First-principles data

We ran optB88-vdW on As substituting for S (site 3 of 4) in NbWS2Se2 in Cm (1 in 8) and found that its density of states within about 0.4 eV of the Fermi level is 0.484 states/eV per atom.
When BaIr<sub>2</sub>In<sub>9</sub> in P6/mmm, #191 is calculated with mBEEF, the density of states within about 0.4 eV of the Fermi level is 0.225 states/eV per atom.
When a V<sub>P</sub><sup>0</sup> center (6-fold site) in MnCo<sub>6</sub>P<sub>4</sub> in P-6m2, #187 (supercell of 33 atoms) is calculated with r2SCAN+rVV10, the density of states within about 0.4 eV of the Fermi level is 0.451 states/eV per atom, the spin polarisation near the Fermi level is -23.11 %, the net spin moment of the cell is 19.51 μB and the largest spin moment on one atom is 3.996 μB.
When YZrSb in I4/mmm, #139 is calculated with PBEsol, the density of states within about 0.4 eV of the Fermi level is 0.900 states/eV per atom.
We ran r2SCAN on Ni substituting for Al in MoSi2-type Au2Al in I4/mmm (1 in 9) and found that its density of states within about 0.4 eV of the Fermi level is 0.303 states/eV per atom.
When substitutional vanadium on the Cr site in HfNbCr<sub>4</sub> in F-43m, #216 (substitution level 1/16) is calculated with HSE06, the density of states within about 0.4 eV of the Fermi level is 0.397 states/eV per atom.
When TiRhCu<sub>4</sub> in F-43m, #216 is calculated with AM05, the density of states within about 0.4 eV of the Fermi level is 0.647 states/eV per atom.
When a Nb<sub>Cr</sub><sup>0</sup> center in a sheet of NbCr<sub>2</sub>Se<sub>6</sub> (supercell of 27 atoms) is calculated with PBEsol, the density of states within about 0.4 eV of the Fermi level is 0.451 states/eV per atom, the spin polarisation near the Fermi level is 12.64 % and the largest spin moment on one atom is 2.344 μB.
We ran PBEsol on a Bi<sub>Se</sub> center (next to 1 Ag and 3 Cr) in Cr<sub>4</sub>AgZnSe<sub>8</sub> in I-4m2, #119 (substitution level 1/16) and found that its density of states within about 0.4 eV of the Fermi level is 0.353 states/eV per atom, its spin polarisation near the Fermi level is 41.13 %, its net spin moment of the cell is 22.6 μB and its largest spin moment on one atom is 2.870 μB.
We ran r2SCAN on a V<sub>Sb</sub><sup>0</sup> center (8-fold site) in La<sub>3</sub>ZrSb<sub>5</sub> in P6<sub>3</sub>/mcm, #193 (supercell of 36 atoms) and found that its density of states within about 0.4 eV of the Fermi level is 0.324 states/eV per atom.
When a neutral Nb-on-Al antisite (next to 8 Al and 4 Mo) in TiNbMo2Al12 in I4/mmm (32-atom cell) is calculated with HSE06, the density of states within about 0.4 eV of the Fermi level is 0.274 states/eV per atom.
We ran HISS on Ti3VAl2C2 in P-3m1 and found that its density of states within about 0.4 eV of the Fermi level is 0.269 states/eV per atom.
We ran LDA on P substituting for As (5-fold site) in Ca2Ni3As4 in P4mm (1 in 16) and found that its density of states within about 0.4 eV of the Fermi level is 0.556 states/eV per atom.
We ran r2SCAN+D3(BJ)-ATM on a neutral Nb vacancy in ZrTi4NbN6 in P3m1 (48-atom cell) and found that its density of states within about 0.4 eV of the Fermi level is 0.379 states/eV per atom.
We ran PBEsol on an Y<sub>i</sub><sup>0</sup> center in CaY<sub>2</sub>Te<sub>3</sub> in P-3m1, #164 (supercell of 24 atoms) and found that its density of states within about 0.4 eV of the Fermi level is 0.514 states/eV per atom.
When Ca<sub>2</sub>Zn<sub>4</sub>GeSi<sub>3</sub> in C222, #21 is calculated with LDA, the density of states within about 0.4 eV of the Fermi level is 0.187 states/eV per atom.
When Sc<sub>4</sub>NiCu<sub>3</sub> in P4/mmm, #123 is calculated with PBEsol, the density of states within about 0.4 eV of the Fermi level is 0.783 states/eV per atom.
We ran r2SCAN+SOC on a Pb<sub>Si</sub> center (site 1 of 4) in Si<sub>2</sub>CGe in Pmc2<sub>1</sub>, #26 (substitution level 1/16) (remark: doubtful: the cell, or its vacuum, may be too small for this result) and found that its density of states within about 0.4 eV of the Fermi level is 0.103 states/eV per atom.
When a Si<sub>Ge</sub> center (site 1 of 2) in SrLaIr<sub>4</sub>Ge<sub>4</sub> in P4/mmm, #123 (substitution level 1/16) is calculated with HSE06, the density of states within about 0.4 eV of the Fermi level is 0.286 states/eV per atom.
When Nb3GeC in Cmcm is calculated with MS-B86bl, the density of states within about 0.4 eV of the Fermi level is 0.423 states/eV per atom.
We ran r2SCAN+SOC on a V<sub>C</sub><sup>0</sup> center (site 4 of 7) in Sn<sub>2</sub>Si<sub>6</sub>C<sub>7</sub>Ge in Cm, #8 (supercell of 32 atoms) and found that its density of states within about 0.4 eV of the Fermi level is 0.116 states/eV per atom.
When a V<sub>Pt</sub><sup>0</sup> center (site 2 of 2) in TiPt<sub>3</sub>Se<sub>8</sub> in P-3m1, #164 (supercell of 36 atoms) is calculated with r2SCAN, the density of states within about 0.4 eV of the Fermi level is 0.278 states/eV per atom.
We ran HISS on an O<sub>N</sub> center (site 5 of 5) in Hf<sub>6</sub>Zr<sub>2</sub>CN<sub>7</sub> in Pmmm, #47 (substitution level 1/14) and found that its density of states within about 0.4 eV of the Fermi level is 0.230 states/eV per atom.
We ran PBEsol on Sb substituting for Sn in Sn2Si3C2Ge3 in C2 (1 in 6) and found that its density of states within about 0.4 eV of the Fermi level is 0.124 states/eV per atom.